DFT results

Calculations on KNbWO6 (F-43m) with r²SCANh yield a calculated energy band gap of 2.2 eV.
Calculations on V3SiN (Cmcm) with DFT (r2SCAN) yield a shear modulus of elasticity of 120 GPa and a Young modulus of 308 GPa.
Calculations on NaTaS2 (P-6m2) with DFT (r2SCAN) yield a B_0 of 88 GPa.
Calculations on the (001) surface of HBr (Pnma) with r²SCAN+D4 yield a surface energy σ of 0.1 J m-2.
Calculations on perovskite ErGaO3 with DFT (r2SCAN) yield an average volume per atom of 11 A^3/atom.
With BSE on r²SCAN, we obtain for (NO)(PF6) (Cm) a linear dichroism in N K-edge XAS of 25.90 Mb and an E_CBM − E_peak for the first N K-edge XANES peak (BSE) of 9.3 eV.
Calculations on GaGe (R-3m) (no spin) with DFT (r2SCAN) yield a formation energy of 0.2 eV/atom.
Calculations on ThW6S8 (R-3) with DFT (r2SCAN) yield a net magnetic moment μ of 0.0 Bohr magnetons per atom.
Calculations on TiRu3O8 (Immm) with DFT (r2SCAN) yield a shear modulus of elasticity of 102 GPa and a Young modulus of 270 GPa.
Calculations on HfTeSe2 (P21/m) with vdW-DF-cx yield a ρ of 7.89 g/cm3, an E_compound − E_competing phases of 72 meV atom⁻¹ and a DOS(E_F) of 0.18 per eV per atom.
Calculations on Ba2VWO6 (Fm-3m) with r²SCAN+U yield an average volume per atom of 13 A^3/atom.
With r²SCANh, we obtain for LaHgGaTiO6 (Pc) (remark: without LO-TO splitting) a highest phonon wavenumber at q = 0 (without LO–TO splitting) of 772 cm-1.
Calculations on Mg2Mo3O8 (P63mc) (temperature: 300) with Boltzmann equation in PET-MAD, on a structure that the potential relaxed and DFT didn't yield an average κ_L at room temperature (MLIP, BTE) of 16.63 W/m-K, a largest principal value of the lattice thermal conductivity tensor at room temperature (machine learning interatomic potential, phonon BTE) of 20.29 W/m-K, a min. principal κ_L (300 K, BTE, MLIP) of 9.31 W/m-K, an anisotropy factor κ_lat(max)/κ_lat(min) at room temperature from the BTE with MLIP force constants of 2.18, a directionally averaged lattice thermal conductivity κ_L of the isotopically pure crystal at room temperature from the phonon BTE with an ML potential of 17.39 W/m-K and an average phonon linewidth-to-frequency ratio at room temperature from the Boltzmann transport equation with a machine-learned interatomic potential of 0.96 %.
Calculations on KBa3Hf2Nb2O12 (P-4m2) with r²SCAN+rVV10 yield a B_0 of 184 GPa.
Calculations on the (101) surface of MnNi2Ge3 (Pnma) with DFT (r2SCAN) yield an electron work function of 4.6 eV.
With hybrid DFT (HSE06), we obtain for LiCuS (F-43m) a calculated direct band gap of 2.31 eV.